Calculated properties

Compound  Space group  Case  Method  Remark  Result  lab value
Pt2Ga2Ge  P-3m1  (01-11) facet  r2SCAN  -  work function φ 4.44 eV  -
KNaGa2BiSb7  Pmn2_1  temperature: 600, bands: hse06, carriers: electrons, doping: 19  phonons at Γ and the response to a field (r2SCAN)  -  static relative permittivity supplied to AMSET 18.7; effective polar optical phonon energy ħω_po 10 meV  -
Cs4SrO3  Pbca  -  r2SCAN  -  cell volume per atom 31.4 A^3/atom  -
zinc-blende GaAs  F-43m  temperature: 300, bands: hse06, carriers: electrons, doping: 18  strained cells' levels (r2SCAN, without spin-orbit coupling)  -  electron DP constant 9.1 eV  -
BiO2  P6/mmm  -  r2SCAN  without spin-orbit coupling  calculated bandgap 0.00 eV  BiO2 (monoclinic, C2/c): optical gap 2.0 eV (powder, UV-Vis diffuse reflectance)
Zn2InPSe2  P3m1  temperature: 300  Boltzmann equation in PET-MAD, on a structure that the potential relaxed and DFT didn't  -  coherence fraction κ_C/κ_L at 300 K (MLIP, BTE) 1.17 %; relative contribution of four-phonon processes to the scattering of heat-carrying modes at 300 K, from the Boltzmann transport equation with a machine-learned potential 12.9 %; mean free path above which phonons carry half of the heat at 300 K (Boltzmann transport, machine-learned potential) 114.9 nm; lattice contribution to the a-axis thermal conductivity at 300 K (MLFF + BTE) 14.74 W m⁻¹ K⁻¹; b-axis lattice thermal conductivity at 300 K (machine-learned interatomic potential, phonon BTE) 14.74 W m⁻¹ K⁻¹; lattice thermal conductivity along the c axis at 300 K (BTE, MLIP) 12.18 W m⁻¹ K⁻¹  -
Y6Bi5Te7  Pmm2  -  r2SCAN+rVV10  -  ΔH_f -1.17 eV atom⁻¹  -
ordered Ba0.5Sr0.5VO3  P6_3/mmc  (10-10) facet  r2SCAN  -  work function φ 2.48 eV  -
Zr2TeO6  P2_1/c  -  r2SCAN+D4  -  wavenumber of the lowest optical phonon at the Γ point 51 cm-1; maximum zone-center phonon frequency with LO-TO splitting 815 cm-1; out-of-plane static dielectric constant 22.05  -
CaMgAu4  F-43m  -  r2SCAN  -  calculated density 11.69 g/cm^3; energy of cohesion 3.42 eV atom⁻¹; total DOS at the Fermi energy 0.496 per eV per atom  -
CuS2  Pa-3  (100) surface  r2SCAN  -  surface energy 0.28 J/m^2  -
YCuSi2  Cmcm  -  r2SCAN+rVV10  -  a-axis plasma frequency 3.63 eV; ω_p,b 3.46 eV; ω_p (E ∥ c) 4.05 eV; ω_p (maximum over directions) 4.05 eV  -